Computed values

zinc-blende CdS (F-43m), Ir on Cd's site / DD-RSH-CAM / r_min(Ir–S), charge state q = +3 2.20 angstrom / Δr(Ir) from the lattice site, q = +3 0.03 angstrom / r_min(Ir–S), charge state q = +2 2.24 angstrom / Δr(Ir) from the lattice site, q = +2 0.09 angstrom / r_min(Ir–S), charge state q = +1 2.29 angstrom / Δr(Ir) from the lattice site, q = +1 0.01 angstrom